{"formula": "NbCo2", "sg": "P63/mmc", "case": "+1.6% (0001) biaxial strain", "xc": "rVV10", "calculated bandgap [eV]": 0.00, "lab value": "unstrained NbCo2 (MgCu2 type, Fd-3m): band gap = 0 eV (a metal, no gap)"}
{"formula": "MnFeNi2", "sg": "Pmmm", "xc": "LDA", "remark": "not the ground state", "density of states N(E) averaged over approximately E_F ± 0.2 eV [states/eV per atom]": 1.352, "mean carrier speed at the Fermi energy [10⁵ m/s]": 2.117, "spin polarization ratio near the Fermi energy [%]": 33.47, "maximum site-projected spin moment [μB]": 2.283}